Calculated properties

HSE06 predicts that DyAgTe2 (space group P-421m) (remark: doubtful) has a calculated E<sub>gap</sub> of 1.51 eV.
r2SCAN predicts that Ag<sub>3</sub>Cd<sub>4</sub>Mg<sub>2</sub>Y<sub>3</sub> (space group Imm2) has a calculated E<sub>gap</sub> of 0.00 eV.
r²SCAN+D3(BJ) predicts that the (010) facet of Ga (space group Cmcm) (16.0 Å thick film) has a calculated E<sub>gap</sub> of 0.00 eV. Measurements on bulk Ga (phase not stated) find a band gap of 0 eV (a metal, no gap).
vdW-DF2 gives MgCdZn2Te4 (space group P3m1) a calculated E<sub>gap</sub> of 0.86 eV.
r2SCAN gives the (110) facet of Ag<sub>2</sub>Ta<sub>3</sub> (space group I4/mmm) (9.5 Å thick film) a calculated E<sub>gap</sub> of 0.00 eV.
PBEsol predicts that the (010) facet of Ni<sub>3</sub>Si<sub>4</sub> (space group C2/m) (7.2 Å thick film) has a calculated E<sub>gap</sub> of 0.00 eV.
PBEsol gives MgZr3Ru2 (space group P4/mmm) a calculated E<sub>gap</sub> of 0.00 eV.
HSE06 predicts that NbO<sub>4</sub>V (space group Pmma) has a calculated E<sub>gap</sub> of 1.63 eV.
HSE06 gives the (101) surface of La3Ta2N6 (space group I4/mmm) (4.0 Å film) a calculated E<sub>gap</sub> of 0.00 eV.
HSE06 predicts that the (110) surface of TaWSi4 (space group P4/mmm) (4.6 Å film) has a calculated E<sub>gap</sub> of 0.00 eV.
r2SCAN gives the (110) facet of CaPt<sub>2</sub>Y (space group Amm2) (10.0 Å thick film) a calculated E<sub>gap</sub> of 0.00 eV.
r2SCAN predicts that La<sub>2</sub>O<sub>5</sub>Sn (space group Pbam) has a calculated E<sub>gap</sub> of 2.83 eV.
HSE06 predicts that ordered Cd<sub>0.8</sub>Hg<sub>0.2</sub>Se (space group R3m) has a calculated E<sub>gap</sub> of 0.96 eV.
PBEsol+SOC predicts that CoNi<sub>3</sub> (space group P4/mmm) has a calculated E<sub>gap</sub> of 0.00 eV.
PBEsol predicts that the (110) facet of CrFe<sub>2</sub>V (space group F-43m) (4.0 Å thick film) has a calculated E<sub>gap</sub> of 0.00 eV.
HSE06+D3(BJ) gives NbS<sub>2</sub>Te<sub>2</sub>W (space group Cm) a calculated E<sub>gap</sub> of 0.00 eV.